Calculated properties

Within r2SCANh, TeO3 in C2/c is found to have a calculated minimum vertical gap between the valence and conduction bands of 2.98 eV, a crystallographic density Dx of 5.35 g/cm^3 and an energy above the lowest-energy combination of other phases of 276 meV/atom. Experiment gives TeO3 (amorphous, α) a density of 5.075 g/cm³ (289 K).
Zn2Ti3O8 in P63mc was studied in the RPA on two polymorphs, where its RPA correction to the energy relative to the starting structure equals 0.0 meV/atom and its RPA energy relative to the starting structure equals 0.0 meV/atom.
Within DFT-r2SCAN, SrPtS2 in Cmcm is found to have a crystallographic density Dx of 6.04 g/cm^3, an energy above the lowest-energy combination of other phases of 160 meV/atom and a cohesive energy (E_coh) of 4.69 eV per atom.
SrLaFe4Si4 in P4/mmm was studied in DFT-r2SCAN, where its magnetic moment per atom equals 0.00 μ_B/atom.
Within DFT-HSE06, Cu10W8O29 in C2/m is found to have an E_form of -1.59 eV per atom.
Within DFT-r2SCAN, Mg3MnScN4 in Pmc21 is found to have a mean atomic volume of 11.8 Å³ per atom.
La2PdS5 in P21 was studied in r2SCAN+rVV10, where its calculated minimum vertical gap between the valence and conduction bands equals 0.68 eV.
Within DFT-r2SCAN, YSc2Ge in Pnma is found to have a crystallographic density Dx of 4.39 g/cm^3, an energy above the lowest-energy combination of other phases of 27 meV/atom, a cohesive energy (E_coh) of 4.63 eV per atom and an electronic DOS g(EF) of 0.65 per eV per atom.